Relaxed structures from a DFT study of these cases:
- an O vacancy with added H near the interface of amorphous HfO2 on monolayer WSe2
- an O vacancy near the interface of amorphous HfO2 on monolayer WSe2

They can include metastable forms and reference structures, such as a clean host or a free molecule. Learned potentials proposed many of the starting structures, and made any amorphous part.

A periodic cell (H8Hf50O103Se32W16, charge +2), relaxed in r2SCAN+rVV10:
209
Lattice="13.1978 0 0 0 11.4296 0 0 0 20.1295" pbc="T T T"
Se 8.651 0.707 1.532
Se 6.972 3.564 1.523
Se 10.321 3.558 1.532
Se 8.63 6.446 1.522
Se 2.009 0.703 1.604
Se 5.314 0.741 1.599
Se 11.948 0.713 1.569
Se 3.645 3.544 1.605
Se 0.383 3.566 1.571
Se 2.02 6.432 1.599
Se 5.272 6.427 1.562
Se 11.954 6.417 1.561
Se 0.384 9.284 1.576
Se 3.637 9.325 1.608
Se 6.988 9.318 1.565
Se 10.306 9.297 1.551
W 5.336 2.648 3.241
W 8.656 2.619 3.18
W 11.931 2.616 3.237
W 0.37 5.468 3.246
W 3.65 5.465 3.247
W 6.98 5.481 3.174
W 10.285 5.469 3.191
W 8.643 8.35 3.199
W 11.93 8.324 3.23
W 5.318 8.359 3.207
W 7.005 11.219 3.227
W 10.289 11.196 3.224
W 2.002 2.602 3.267
W 2.02 8.339 3.26
W 0.37 11.178 3.264
W 3.668 11.206 3.273
Se 7.042 3.592 4.832
Se 5.336 6.438 4.835
Se 8.627 6.43 4.839
Se 2.013 0.7 4.941
Se 8.653 0.74 4.884
Se 11.916 0.715 4.914
Se 5.362 0.751 4.923
Se 0.353 3.575 4.925
Se 3.652 3.562 4.906
Se 10.27 3.582 4.875
Se 2.003 6.431 4.911
Se 11.903 6.419 4.897
Se 0.361 9.268 4.923
Se 3.688 9.286 4.909
Se 6.988 9.294 4.871
Se 10.277 9.286 4.891
H 6.087 6.572 6.959
H 2.917 5.192 7.123
O 5.518 3.6 7.202
H 8.318 7.225 7.321
H 0.393 0.182 7.526
O 3.505 5.768 7.63
O 0.141 10.703 7.742
O 1.025 2.034 7.768
Hf 5.803 1.777 7.856
O 10.949 2.365 7.935
O 6.157 6.42 7.917
O 8.292 7.879 8.035
O 3.592 8.919 7.983
O 7.406 0.751 8.257
O 4.146 0.754 8.38
O 0.913 7.661 8.408
O 13.103 4.898 8.536
Hf 12.705 2.998 8.624
Hf 5.08 4.737 8.728
Hf 2.842 7.314 8.805
O 10.59 6.264 8.921
O 11.799 8.576 8.872
Hf 2.451 1.857 9.095
O 3.288 3.756 9.294
Hf 0.391 9.544 9.261
O 5.883 9.73 9.258
Hf 3.882 10.307 9.324
Hf 12.612 6.594 9.421
Hf 6.59 7.863 9.396
Hf 9.925 8.126 9.364
Hf 10.021 1.982 9.585
O 5.807 2.756 9.583
O 8.754 3.671 9.58
O 2.031 11.349 9.676
O 4.583 6.853 9.896
Hf 7.758 11.119 9.91
O 9.819 11.239 9.861
O 8.237 9.15 10.025
O 0.856 2.808 10.243
O 2.36 8.964 10.242
O 11.84 1.273 10.316
O 6.392 5.212 10.271
O 11.266 3.564 10.416
O 1.901 6.183 10.488
Hf 9.861 5.126 10.563
O 8.261 1.446 10.886
O 8.914 6.957 10.862
Hf 7.187 3.325 10.991
Hf 2.251 4.287 11.045
O 0.015 7.993 10.972
O 13.091 10.581 10.996
O 3.051 1.837 11.154
O 10.558 8.945 11.228
O 11.607 6.079 11.25
O 4.204 10.703 11.378
O 6.43 7.9 11.515
Hf 11.166 11.018 11.467
O 7.018 10.503 11.742
Hf 5.277 6.134 11.849
Hf 1.759 11.264 11.776
Hf 12.605 2.637 11.865
Hf 1.829 7.776 11.939
O 8.765 4.313 12.066
Hf 8.479 8.686 12.143
O 3.756 4.836 12.179
O 6.311 1.894 12.309
O 0.831 4.212 12.411
O 3.849 7.846 12.38
Hf 4.434 1.257 12.464
O 6.216 4.42 12.641
Hf 11.77 7.637 12.564
O 11.207 1.245 12.723
O 0.735 1.282 12.745
Hf 5.276 9.37 12.673
O 1.522 9.579 12.935
O 9.361 10.621 12.899
Hf 7.643 0.477 13.196
O 2.97 0.247 13.411
O 11.806 3.694 13.411
O 0.552 7.04 13.351
O 9.839 8.051 13.534
O 11.978 9.589 13.467
O 8.553 2.21 13.741
O 7.118 8.872 13.749
O 5.581 11.299 13.658
O 3.749 2.609 13.882
Hf 7.867 4.211 13.916
O 5.28 6.405 13.991
O 8.023 6.222 14.148
O 11.533 6.216 14.087
Hf 0.081 5.085 14.215
Hf 10.519 2.389 14.282
Hf 4.449 4.436 14.395
Hf 1.973 1.681 14.518
O 2.764 5.587 14.56
O 4.683 9.038 14.659
Hf 0.51 9.676 14.755
Hf 10.329 9.975 14.811
O 0.722 3.199 14.903
O 9.584 4.178 15.078
O 7.672 11.313 15.143
O 6.333 3.948 15.161
Hf 9.839 6.451 15.154
Hf 6.696 7.501 15.198
O 10.244 0.609 15.252
Hf 3.423 7.308 15.28
O 1.363 11.336 15.41
Hf 5.592 10.726 15.619
O 1.737 8.444 15.712
O 12.1 10.326 15.846
O 10.269 8.288 15.973
O 11.521 2.557 16.099
O 13.157 5.233 16.263
O 5.162 6.998 16.38
O 2.383 2.094 16.479
O 4.287 4.026 16.512
O 8.088 6.846 16.553
O 6.598 9.294 16.634
O 6.056 1.116 16.669
O 8.155 2.784 16.915
O 10.482 5.613 16.858
O 3.996 11.057 16.852
Hf 8.333 0.706 16.965
Hf 0.222 3.235 16.969
O 9.723 10.511 17.024
Hf 11.452 0.501 17.087
Hf 6.252 3.45 17.145
O 2.885 6.643 17.086
Hf 10.096 3.639 17.261
Hf 1.975 0.15 17.447
O 12.593 7.949 17.38
O 0.126 1.162 17.562
Hf 1.509 7.934 17.892
Hf 10.718 8.803 17.899
O 10.006 1.558 17.971
Hf 3.246 3.155 18.074
O 6.489 5.163 18.116
Hf 12.227 6.013 18.104
O 11.892 3.946 18.257
Hf 4.731 6.479 18.253
O 1.393 9.92 18.282
O 1.435 3.729 18.412
O 7.329 0.017 18.548
Hf 5.076 0.554 18.453
Hf 8.283 6.547 18.488
Hf 6.925 9.429 18.635
O 11.776 10.454 18.636
O 5.235 2.619 18.69
O 8.761 8.579 18.711
O 3.117 1.167 18.801
H 12.731 10.309 18.805
O 9.046 4.589 18.875
O 10.59 6.999 18.882
O 3.532 8.047 18.947
O 0.749 6.515 19.012
O 6.439 7.479 18.97
O 3.602 5.003 19.137
H 3.946 8.893 19.231
O 5.16 10.165 19.238
H 2.678 5.313 19.255
H 8.465 4.022 19.4
